Simulation summary

orthorhombic SbAsTe3 (Pnma), two-dimensional structure, 1 ML by PBEsol+D3 -> E_vac − E_VBM 4.61 eV
triclinic BaBi2F12 (P-1), two-dimensional structure, 1 ML by r2SCAN+D4 -> E_vac − E_VBM 11.09 eV